- gaseous TiHF2, name: difluorohydridotitanium: ωB97X-D3(BJ) interatomic distance d(Ti-H) 1.726 Å, Ti–F interatomic distance (central atom to ligand) 1.776 Å, ∠F–Ti–F 127 deg, θ(F–Ti–H) 115 deg
- gaseous TiHCl3⁺, doublet, rearranged, cation of: trichlorohydridotitanium: ωB97X-D3(BJ) interatomic distance d(Ti-H) 2.969 Å, minimum Ti-Cl distance 2.143 Å
- metathesis reaction TiCl4 + AlH3 → TiHCl3 + AlH2Cl in the gas phase: ωB97X-D3(BJ) Ti-H bond length in the first product (bond formed by the reaction) 1.65 Å, Ti-H Mayer BO (bond formed, product 1) 0.97, partial atomic charge (Hirshfeld) on Ti in product 1 0.44 e, Al-Cl bond length in the second product (bond formed by the reaction) 2.10 Å, Mayer bond order of the new Al-Cl bond in the second product 1.18, charge on the aluminum centre in the second product by Hirshfeld partitioning 0.52 e